| crystal | case | theory | remark | result |
|---|---|---|---|---|
| amorphous Al2O3 on amorphous SiO2 | O atom (bonded to 3 Al at 1.78 to 1.92 Å; 2.7 Å from the defect's centre; 0.5 Å into the amorphous Al2O3 from the interface) at interstitial O (charge -2; 0.4 Å into the amorphous SiO2 from the interface) in a stack | r²SCAN ΔSCF on HSE06 geometries | atoms' shifts narrowly missed their lab check; one small model of the interface; includes a wider rearrangement of the stack; atoms move off their sites; a lower structure may be missing | ΔE<sub>B</sub>(O 1s) relative to the same atom in the defect-free system -1.94 eV |
| bilayer model 2 of a-SiO<sub>2</sub> on top of a-InGaZnO<sub>4</sub> | O atom (bonded to 1 Si at 1.62 Å and 2 In at 2.04 to 2.36 Å; 3.1 Å from the defect's centre; 0.5 Å into the amorphous InGaZnO4 from the interface) at an O vacancy with added 2 H (charge +2; 1.1 Å into the amorphous SiO2 from the interface) in a stack | HSE06 ΔSCF | atoms' shifts narrowly missed their lab check; one small model of the interface | ΔE<sub>B</sub>(O 1s) relative to the same atom in the defect-free system 1.05 eV |
| amorphous In-Ga-Zn-O (In:Ga:Zn = 1:2:1) | O atom (neighbours Ga at 1.81 Å (which has 4 O), Zn at 1.87 Å (3 O), In at 2.08 Å (5 O); 2.71 Å from the defect) at an O vacancy (charge 0; the missing O was bonded to 1 In, 1 Ga and 1 Zn; nearest metals Ga at 1.7 Å, In at 1.8 Å, Zn at 1.9 Å, Ga at 3.7 Å and In at 4.0 Å) | LAK ΔSCF on r²SCAN geometries | not checked against measurements; a learned potential made the glass | O 1s chemical shift in binding energy, referenced to the average of all O sites in the defect-free film -0.34 eV |
| amorphous HfO<sub>2</sub> film on amorphous In<sub>3</sub>GaZn<sub>2</sub>O<sub>8</sub> | O atom (bonded to 1 Ga at 1.97 Å and 2 Hf at 2.09 to 2.16 Å; 2.5 Å from the defect's centre; 0.6 Å into the amorphous HfO2 from the interface) at an O vacancy (charge 0; 0.5 Å into the amorphous In3GaZn2O8 from the interface) in a stack | r²SCAN ΔSCF on HSE06 geometries | atoms' shifts narrowly missed their lab check; one small model of the interface | ΔE<sub>B</sub>(O 1s) relative to the same atom in the defect-free system -0.19 eV |